DFT results

Compound & Space group & System & Theory & Remark & Result \\
\hline
InGaZnO$_4$ quenched into the amorphous state at 270 K ps⁻¹ & - & Ga atom (neighbours O at 1.81, 1.83 and 1.84 Å; H at 1.62 Å; nearest metal Zn at 3.03 Å; 1.62 Å from the defect) at an O vacancy holding one H (charge +1; as H on metal; the missing O was bonded to 1 In, 1 Ga and 2 Zn; nearest metals Ga at 1.9 Å, Zn at 2.0 Å, In at 2.1 Å, Zn at 2.6 Å and Ga at 3.5 Å) & r2SCAN ΔSCF & not checked against measurements; a learned potential made the glass; without the cell's charged background, about 0.2 eV higher per unit of positive charge & Ga 2p BE shift vs. mean Ga BE of the defect-free film -0.43 eV \\
SiO$_2$ glass & - & reaction Si-O + CH3OH → Si-OCH3 + H-O of one molecule with one Si-O bond, representative scissile bond of 1.63 Å, attacked Si center 4-fold coordinated by O, departing O 2-fold by Si with a bond angle of 126° & r2SCAN+rVV10 & not checked against measurements; a learned potential made the glass & energy of the molecular precursor state relative to the gas-phase molecule plus the empty glass 0.08 eV \\
monoclinic HfO2 & P21/c & Na on Hf's site, charge -2, spin 1/2, about C1 symmetry, nucleus: Hf with 7 O at 2.05 to 2.23 Å, 3.16 Å from the atom with the most spin & DD-PBE0 on HSE06 geometries & this charge is never the stable one; the isotropic part lacks core polarization & isotropic component of the ¹⁷⁷Hf hyperfine tensor -4.57 MHz; b(¹⁷⁷Hf) in A∥ = a + 2b -0.18 MHz \\
interstitial Rh in amorphous Al$_2$O$_3$ & - & E$_F$ at midgap & PBEsol on r2SCAN geometries & not checked against measurements; a learned potential made the glass; this method may prefer other sites & most stable charge state 1 e \\
butanal adsorbed on hydroxylated anatase TiO2(001), with 4.7 terminal OH per nm² & - & coverage 0.78 per nm², intact & r2SCAN+rVV10 & the real surface's reconstruction is left out; at best metastable, as a reacted form is lower in r2SCAN+rVV10; a bond of the surface opens & deformation energy of the substrate 3.33 eV; adsorbate strain energy (distortion/interaction analysis) 1.71 eV; interaction energy of adsorbate and substrate frozen in their adsorbed geometries -5.89 eV; nonlocal vdW term of the adsorption energy -0.38 eV \\
otherwise H-covered Si(111) & - & reaction SiH2Cl2(g) → SiHCl2* + H* (dissociative adsorption) at two neighbouring top atoms (bare Si and bare Si), 1.15 nm² cell & HSE06-D3(BJ)//r2SCAN+rVV10 & r2SCAN+rVV10 missed its lab check on barriers & activation barrier from the adsorbed state 0.13 eV; ΔE$_{TS}$ with reactants at infinite separation as reference -0.36 eV; reverse reaction barrier 2.40 eV; maximum uphill energy along the reaction pathway, from any state to any later one 0.13 eV \\
C at the Mo(110)/α-Al$_2$O$_3$(0001) coincidence interface with Al-terminated α-Al$_2$O$_3$ & - & area per solute 0.77 nm², supercell with 11:4 surface cells, rotation angle 7.1°, in-plane strains in Al$_2$O$_3$ of 2.4% and -3.9% & r²SCAN & this method missed its lab check; an idealized interface, with no sites tried inside the Al2O3; the cell's two interfaces act on each other across the thin layer & change in ideal work of separation per segregant atom, Rice-Wang thermodynamic model, segregant on the Mo fracture surface (negative if embrittling) 0.21 eV; ΔW$_{sep}$ (solute on the Mo fracture surface) 0.04 J m-2 \\
surface-hydroxylated hexagonal La$_2$O$_3$(0001) with a rearranged, OH-bearing structure, after adsorption of 1.7 × 10¹⁴ HCl molecules/cm² & - & reaction HCl(g) → HCl(surface, split or whole), 1.20 nm² slab cell & RPBE//r2SCAN+rVV10 & not checked against measurements; a rebuilt layer, which a real surface needn't reach & mean ΔE$_{rxn}$ from zero up to this coverage -1.63 eV; average ΔE of reaction over the coverage range from 0.8 per nm² to the present coverage -1.54 eV \\
TaP & I41md & free-standing 1.74 nm thick (112) film, 16 atomic layers, unlike faces with the top one Ta-terminated & r²SCAN & magnetic here, unlike the bulk, perhaps spuriously; functionals differ widely on its moments & Fermi-level DOS per atom 0.383 states/(eV atom) \\
electron-attachment-induced cleavage of vapor-phase TiCl$_2$Br into neutral TiClBr and the atomic chlorine anion & - & - & r2SCAN-D4//ωB97X-D3(BJ) & not checked against measurements & minimum energy thermochemically required for the reaction at 0 K 1.10 eV \\
clean W(110) & - & full inhibitor layer of pinacolborane (bound by HBpin → BC6H12O2* + ½ H2), 1.48 nm² supercell, coverage of 2.7 molecules/nm² & r2SCAN+rVV10 & this method missed its lab check on layers' densities and losses; this form may be reached only by further steps & mean per-molecule reaction energy (ΔE) -1.97 eV; ΔE for re-adding the most weakly bound molecule to the layer -1.52 eV \\
gaseous SiPhF3 & - & name: trifluoro(phenyl)silane & binary-encounter-Bethe (BEB) theory on Hartree-Fock orbitals with an ωB97M-V threshold & not checked against measurements & k$_{iz}$ (Maxwellian, T$_e$ = 2 eV) 3.1e-16 m³/s; k$_{iz}$ (Maxwellian, T$_e$ = 3 eV) 2.5e-15 m³/s; k$_{iz}$ (Maxwellian, T$_e$ = 5 eV) 1.6e-14 m³/s; k$_{iz}$ (Maxwellian, T$_e$ = 10 eV) 9.3e-14 m³/s \\